Simulation summary

- a-SiO2 slab with 4.1 surface OH per nm², reaction O-[C3H9Si]* + Ta(NtBu)(NMe2)3 → O-Ta(NtBu)(NMe2)2* + [C3H9Si]NMe2 (Ta(NtBu)(NMe2)3 = (tert-butylimido)tris(dimethylamido)tantalum) at a full inhibitor layer of (dimethylamino)trimethylsilane (bound by SiMe3(NMe2) + H* → SiC3H9* + C2H7N; 2.8 per nm²), lateral cell area: 1.45 nm²: HSE06-D3(BJ)//r²SCAN+rVV10 (remark: not checked against measurements; one patch of a glass that a learned potential made; the slab has a lower form) reaction energy (from the separated reactants to the adsorbed products) 0.63 eV, reaction energy (from the separated reactants to the separated products) -0.14 eV
- bare Cu(111) surface, HfCl4 adsorbed on a full inhibitor layer of FC6H4NH2 (bound by FC6H4NH2 → C6H5NF* + ½ H2; 5.4 per nm²), less one molecule per cell,, lateral cell area: 1.48 nm²: transition-state theory on optB88-vdW//r²SCAN+rVV10 (remark: not checked against measurements; with estimated vibrations) Arrhenius activation energy of molecular desorption (250 °C) 0.48 eV, log10 of the rate constant of molecular desorption in s⁻¹ (150 °C) 11.1, log10 of the rate constant of molecular desorption in s⁻¹ (250 °C) 12.2, log10 of the rate constant of molecular desorption in s⁻¹ (350 °C) 13.0
- bare Pt(111), reaction MoCl5 → MoCl4* + Cl* at a full inhibitor layer of butanethiol (bound by BuSH → C4H9S* + ½ H2; 5.4 per nm²), 1.67 nm² cell: optB88-vdW//r²SCAN+rVV10 (remark: not checked against measurements; an unconfirmed saddle; includes a rearrangement of the surface; the adsorbed precursor is ionized, so this holds only at about one per cell; the inhibitors move aside, over an unknown barrier) activation barrier (from the adsorbed state) 2.74 eV
- bare Ru(0001) versus β-Si3N4(0001) with 6.0 Si-H and 6.0 NH per nm², initial uptake of bis(ethylcyclopentadienyl)ruthenium with no inhibitor, partial pressure of the precursor: 10 Pa: transition-state theory on rev-vdW-DF2//r²SCAN+rVV10 (no better than guessing on published processes) (remark: this method missed its lab check on sticking probabilities; first steps on ideal surfaces, not a film's selectivity; this approach missed its lab check on selectivity; uptake on Ru(0001) may be too high) log10 of the uptake rate on Ru(0001) over that on H-terminated Si3N4 (150 °C) 28.0, log10 of the uptake rate on Ru(0001) over that on H-terminated Si3N4 (250 °C) 23.6, log10 of the uptake rate on Ru(0001) over that on H-terminated Si3N4 (350 °C) 20.6